{"compound": "BaH₂I", "space_group": "Fmmm", "method": "r2SCAN+SOC", "valence-band spin splitting [meV]": 0.00, "VB spin-splitting coefficient α [eV Å]": 0.00, "magnitude of the conduction-band spin splitting [meV]": 0.00, "spin-splitting coefficient αCB [eV Å]": 0.00}
{"compound": "Sc2ZrRh3Si3", "space_group": "Amm2", "method": "r²SCAN", "Vzz at the Sc nucleus [×10²¹ V/m²]": -0.56, "Sc-site field-gradient asymmetry parameter": 0.09, "size of the Sc NMR quadrupolar coupling CQ [MHz]": 2.96, "highest-frequency Sc NQR line [MHz]": 0.633, "Vzz at the Zr nucleus [×10²¹ V/m²]": 0.95, "Zr-site field-gradient asymmetry parameter": 0.28}
{"compound": "As₂Se₄Sn", "space_group": "Cmcm", "method": "r²SCAN", "average net Bader charge per Sn atom [e]": 0.92, "average net Bader charge per As atom [e]": 0.63, "average net Bader charge per Se atom [e]": -0.54}
{"compound": "Ag₂SrTe₂", "space_group": "P3̄m1", "method": "r2SCAN+rVV10", "calculated lowest direct energy gap with spin–orbit effects [eV]": 1.17}
{"compound": "CoO₉Sr₃Ta₂", "space_group": "P3̄m1", "method": "r2SCAN+U shifted to the HSE06 gap", "ordinary refractive index at 589 nm": 2.10, "n (E ∥ c, λ = 589 nm)": 2.08}
{"compound": "Au₃CsTe₂", "space_group": "P3̄m1", "method": "r2SCAN+rVV10", "density of states effective mass for electrons [m_0]": 0.61, "conduction band effective density of states Nc at 300 K [cm⁻³]": 1.2e+19, "energy offset of the second conduction band from the first [eV]": 0.88, "effective mass of holes [m_0]": 1.1, "hole density-of-states effective mass [m_0]": 4.0, "effective valence band density of states (300 K) [cm⁻³]": 2e+20}
{"compound": "BCo₂Ga₂Y", "space_group": "P4/mmm", "method": "r²SCAN", "average Bader volume of Y [Å3]": 15.0, "average Bader volume of Co [Å3]": 12.6, "average Bader volume of Ga [Å3]": 16.9, "average Bader volume of B [Å3]": 9.9}
{"compound": "Ca2Rh2GaSn3", "space_group": "Cm", "method": "r²SCAN", "shear elastic modulus [GPa]": 37.8, "Young's modulus [GPa]": 96.9, "transverse contraction ratio": 0.28, "calculated density [g/cm3]": 6.91, "K [GPa]": 71.4, "elastic anisotropy index Aᵁ": 0.87}
{"compound": "RuY₄Zn₃", "space_group": "Pmmm", "method": "r²SCAN", "Vzz at the Ru nucleus [×10²¹ V/m²]": 4.16, "Ru-site field-gradient asymmetry parameter": 0.06, "size of the Ru NMR quadrupolar coupling CQ [MHz]": 46.3, "highest-frequency Ru NQR line [MHz]": 13.9}
{"compound": "BaCaCl₈Mn₂", "space_group": "P3̄", "method": "r2SCAN+U+rVV10", "effective hole mass parallel to the ab plane [m_0]": 13}
{"compound": "Ac₂CaInN", "space_group": "P4/mmm", "method": "r2SCAN+rVV10", "Drude plasma frequency [eV]": 1.41, "Fermi velocity vF (rms) [×10⁵ m/s]": 3.70, "λ × ρ0 [×10⁻¹⁶ Ω m²]": 99.4, "ωp,min [eV]": 1.38, "ħω_p (max) [eV]": 1.46, "ρλ along the most favorable axis [×10⁻¹⁶ Ω m²]": 94.7}
{"compound": "I₃RbYb", "space_group": "Pnma", "method": "r2SCAN+rVV10", "density of states effective mass for electrons [m_0]": 0.80, "conduction band effective density of states Nc at 300 K [cm⁻³]": 1.8e+19, "energy offset of the second conduction band from the first [eV]": 0.00, "E(VB) − E(VB−1) [eV]": 0.00}
{"compound": "F₄ORaV", "space_group": "Fdd2", "method": "r2SCAN+U", "convex hull distance ΔE_hull [meV/atom]": 0.0, "calculated density [g/cm3]": 5.82, "DFT+SOC formation energy [eV atom⁻¹]": -3.467}
{"compound": "B₂Ca₃S₆", "space_group": "C2/c", "method": "r2SCAN+SOC", "r2SCAN-calculated gap including spin-orbit effects [eV]": 2.55}
{"compound": "N₂OTi₆", "space_group": "P3̄1m", "method": "r²SCAN", "R(450 nm) [%]": 46, "R(550 nm) [%]": 51, "R(633 nm) [%]": 52, "R(650 nm) [%]": 52}
{"compound": "BaZnF₄ (barium zinc fluoride)", "space_group": "I4/mcm", "method": "r²SCAN", "formation energy from the elements [eV atom⁻¹]": -3.31}
{"compound": "GePtSn₂Sr", "space_group": "I4mm", "method": "r²SCAN", "R(450 nm) [%]": 58, "R(550 nm) [%]": 54, "R(633 nm) [%]": 54, "R(650 nm) [%]": 53}
{"compound": "Fr₂O₆P₂Ra", "space_group": "R3̄m", "method": "r²SCAN", "Vzz at the Fr nucleus [×10²¹ V/m²]": 20.1, "Fr-site field-gradient asymmetry parameter": 0.00, "Vzz at the Ra nucleus [×10²¹ V/m²]": 11.8, "Ra-site field-gradient asymmetry parameter": 0.00, "Vzz at the P nucleus [×10²¹ V/m²]": -0.66, "P-site field-gradient asymmetry parameter": 0.00}
{"compound": "Nb₇Ta₂Ti₃", "space_group": "Immm", "method": "r²SCAN", "imaginary part of the interband dielectric function at 0.5 eV": 152, "imaginary part of the interband dielectric function at 0.75 eV": 74, "imaginary part of the interband dielectric function at 1 eV": 33, "imaginary part of the interband dielectric function at 1.25 eV": 23, "imaginary part of the interband dielectric function at 1.5 eV": 16, "imaginary part of the interband dielectric function at 2 eV": 12}
{"compound": "Ga₅Rh", "space_group": "I4/mcm", "method": "r²SCAN", "CIE L*": 81, "colour parameter a*": -2, "CIELAB b*": -2, "C*": 3}
{"compound": "AlLaZn₂", "space_group": "Amm2", "method": "r²SCAN", "distance between nearest zinc atoms [Å]": 2.51, "distance between nearest aluminum atoms [Å]": 2.60, "closest Zn–Al contact distance [Å]": 2.62, "closest La–Al contact distance [Å]": 3.11, "closest La–Zn contact distance [Å]": 3.12}
{"compound": "half-Heusler BiHfRh", "method": "r²SCAN", "Pugh ratio (K/G)": 2.44, "speed of longitudinal sound waves [km/s]": 4.14, "transverse wave speed cT [km/s]": 2.13, "average speed of sound [km/s]": 2.38, "Debye temperature θD [K]": 255, "minimum lattice thermal conductivity κ_min [W/m·K]": 0.60}
{"compound": "AlGe₂La", "space_group": "Cmcm", "method": "r²SCAN", "Vzz at the La nucleus [×10²¹ V/m²]": 6.26, "La-site field-gradient asymmetry parameter": 0.54, "size of the La NMR quadrupolar coupling CQ [MHz]": 31.2, "highest-frequency La NQR line [MHz]": 6.48, "Vzz at the Al nucleus [×10²¹ V/m²]": -0.81, "Al-site field-gradient asymmetry parameter": 0.05}
{"compound": "Ba₁₂InPd₆", "space_group": "Im3̄", "method": "r²SCAN", "calculated band gap Eg [eV]": 0.00}